First-principles data

[HSE06] N3≡Ga• dangling bond near the Si3N4/GaN polar-face interfaces, 0.6 Å into the GaN from interface 1, the Ga face, (0001), of GaN against Si3N4, total charge 0, reaction: Ga• + HF → Ga-F + H (remark: one path at one site in one model; the released atom ends up bonded, not free; an end point may not be fully relaxed; the start is hardly a minimum; not checked against measurements): initial-state energy relative to the isolated neutral dangling bond and gas-phase HF = 0.87 eV